AlNb₃ [No. 223], freestanding 0.83-nm-diameter nanowire oriented along the [100] direction, modeled as a periodic Al₄Nb₁₂ cell of 16 atoms / RPBE on rescaled r²SCAN geometries (remark: this method missed its lab check on elements' work functions) / work function 3.73 eV
α-cristobalite SiO₂(101) at a hydroxyl coverage of 4.9 nm⁻² (one OH per silanol Si), reaction O-InMe2* + OH → O-InMe(OH)* + Me (ligand's substitution by a radical; following O-H* + InMe3 → O-InMe2* + CH4; the grafted In is bonded to one O and one OH of the surface), calculated in a cell of 1.63 square nanometers / r²SCAN+rVV10 (remark: not checked against measurements) / reaction energy with reactants and products at infinite separation -1.37 eV / final-state energy with the by-product desorbed, referenced to the isolated reactants (best site found) -1.53 eV / reaction energy ΔEr before product desorption, referenced to the separated reactants -1.67 eV / E_des of the gas-phase product 0.31 eV
bare Ni(111), ordered monolayer of the carboxylic acid C13H26O2 (R-COOH → RCOO* + ½ H2, R = dodecyl), 5.5 molecules per nm², 2 per cell / r²SCAN+rVV10 on rev-vdW-DF2 geometries (remark: not checked against measurements; uncertain by about 0.2 μB) / m_spin(coated FM slab) − m_spin(uncoated FM slab) 0.0 μB per molecule
am-Al₂O₃ with a surface OH concentration of 7.2 per nm², O atom (bonded to C and Si; accepting an H bond from O) of intact adsorbed SiPh(OMe)3, coverage 0.45 × 10¹⁴ cm⁻² / r²SCAN on r²SCAN+rVV10 geometries (remark: one small patch, and a learned potential made the glass; the surface is metastable, as it has a lower form) / Bader atomic charge q(O) in the electronic ground state -1.38 e / Bader charge of O with the core hole (hole charge included) -0.78 e / core-hole-induced increase in the adsorbate's Bader electron count (overestimates CT) 0.09
amorphous multicomponent oxide with In, Ga and Zn cations in a mole ratio of 2:1:2, 11 O atoms (those within 4 Å of the defect) at interstitial H (charge -1; as H on metal; nearest metals In at 1.8 Å, In at 2.0 Å, Zn at 2.4 Å, Zn at 2.7 Å and In at 3.2 Å) / r²SCAN (remark: not checked against measurements; a learned potential made the glass; usually not the lowest form at this charge; without the cell's charged background, about 0.2 eV higher per unit of positive charge) / average initial-state O 1s core-level binding energy shift relative to the same atoms in the defect-free structure -0.12 eV
hydroxylated monoclinic HfO2(001), with 7.6 bridging OH per nm², surface Hf atom (bonded to 6 O, and to O of the adsorbate; 1.1 Å below the adsorbate-free surface's top heavy atom) beside intact adsorbed HCOOH, coverage 0.95 per nm² / PBEsol ΔSCF on r²SCAN+rVV10 geometries (remark: its lab check passed, but had no case like this; at best metastable, as a reacted form is lower; less sure for a transition metal in a compound) / Hf 4f7/2 chemical shift referenced to the substrate's own Hf 4f7/2 line 0.10 eV
AlN(101̄0) with all Al on-top sites singly occupied by NH₂ and all N on-top sites by H, band of the bend of NH bonded to three Al (the 2nd highest in wavenumber of 4 such; one mode per cell) at the reacting site after the step N-H* + HfCl4 → N-HfCl3* + HCl, cell covering 0.9 square nanometres / r²SCAN+rVV10 (remark: noisy force constants; the product may have lower forms) / harmonic frequency ω 1034 cm⁻¹ / harmonic band position after H → D exchange 799 cm⁻¹
Si dangling bond (backed by three C) with N in place of the Si near the interface of nitrided SiO2 on the polar faces of 4H-SiC, interface 1, nitrided SiO₂ against the Si face ((0001)) of 4H-SiC, 0.7 Å into the 4H-SiC / HISS (remark: one site in one model; the same calculation in HSE06 missed its lab check) / (+1/0) charge transition level above the VBM of 4H-SiC 1.11 eV / (0/-1) charge transition level above the VBM of 4H-SiC 3.50 eV
amorphous Si₃N₄ surface terminated with 4.3 NH₂ and 4.3 NH per nm², etch step (*N)Si(OH)3 + H2O(g) → *NH + Si(OH)4(g) (H2O breaking the last Si-N back bond; once the site has reacted with 2 H2O), Si center with bond distances of 1.63, 1.64 and 1.64 Å to O and 1.71 Å to N before reaction, 1.71 Å bond cleaved, 1.16 nm² simulation cell / r²SCAN+rVV10 (remark: not checked against measurements; its edge-sharing tetrahedra may be unusually reactive; one patch of a glass that a learned potential made; one site of one small amorphous model; the surface is metastable, as it has a lower form) / ΔE_rxn with reactants and products at infinite separation 0.54 eV / reaction energy before product desorption (relative to isolated reactants) -0.18 eV / desorption energy E_des of the volatile product 0.72 eV
H2 adsorbed on Al-terminated Al3Ta(110) precovered with 6.5 I per nm², 1.4 nm² cell / r²SCAN+rVV10//rev-vdW-DF2 (remark: the same calculation in rev-vdW-DF2 missed its lab check on clean surfaces; the layer has a lower arrangement that the search missed) / adsorption energy, with more negative values meaning stronger binding -0.05 eV / shift in adsorption energy vs. the clean surface (positive if weaker) 0.01 eV
SiF₃CH₃* dissociating to CH₃* + SiF₃* on Si/Ti-terminated C54 TiSi₂(131) in the a < b < c axis convention / harmonic transition-state theory on optB88-vdW//rev-vdW-DF2 (remark: the same calculation in rev-vdW-DF2 missed its lab check on barriers; DFT didn't follow the whole path) / log10 of the rate constant of the forward reaction in s⁻¹ at 200 °C 0.6 / log10 of the rate constant of the forward reaction in s⁻¹ at 300 °C 2.5 / log10 of the rate constant of the forward reaction in s⁻¹ at 400 °C 3.8 / log10 of the site-normalized backward rate constant in s⁻¹ at unit coverages, 300 °C 1.3 / log10 of the reactive sticking coefficient at 300 °C -6.3
Ta5N6 [P63/mcm], O migration by the interstitial mechanism, at the highest saddle for diffusion along [001], O next to 1 N and 2 Ta / r²SCAN (remark: the real crystal is probably full of vacancies, unlike this ideal one) / shortest oxygen-nitrogen distance 1.76 Å / shortest oxygen-tantalum distance 2.01 Å / distance from O to the nearest ideal N lattice site 1.22 Å / O jump distance 1.07 Å
non-crystalline In-Zn oxide of metal composition In:Zn = 2:1, O atom (bonded to 3 In and 1 Zn; 3.63 Å from the defect) at an O vacancy (charge 0; the missing O was bonded to 1 In and 2 Zn; nearest metals Zn at 1.7 Å, In at 1.8 Å, Zn at 2.4 Å, In at 3.5 Å and In at 3.5 Å) / HSE06 on r²SCAN geometries (remark: such values missed their lab check; a learned potential made the glass; includes a lasting rearrangement of the glass) / ¹⁷O QCC (C_Q) 1.81 MHz
gas-phase ligand exchange between ScBr₃ and SiF₄ to form ScBr₂F and SiBrF₃ / PBE0-D3(BJ)//ωB97X-D3(BJ) (remark: not checked against measurements) / ΔH_rxn at 298 K 43.3 kJ mol⁻¹
adsorbate-free Al (111) facet, W atom (bonded to 5 Cl, and to 4 Al of the surface) of intact adsorbed WCl5, coverage 0.91 × 10¹⁴ cm⁻² / RPBE ΔSCF on r²SCAN+rVV10 geometries (remark: not checked against measurements; may be in another magnetic state; less sure for a transition metal in a compound) / XPS chemical shift of W 4f7/2 vs. W bonded to 6 F in WF₆(g) (adsorbate-free surface work function added) -9.66 eV
Cu [Fm-3m], Mn-Ti pair (Mn on Cu's site and Ti on Cu's site), 108-site supercell, 4.40 Å apart, on lattice sites 4.37 Å apart, sharing 2 host neighbours / r²SCAN / local magnetic moment on Mn 3.91 μB / local magnetic moment on Ti 0.12 μB